First-principles data

BaSrMg4Ti4O14 [Cm] by optPBE-vdW (remark: doubtful: it includes the strain energy of another functional's geometry) => energy of mixing from SrMg2Ti2O7 and BaMg2Ti2O7 in the Cm structure 1.053 meV/atom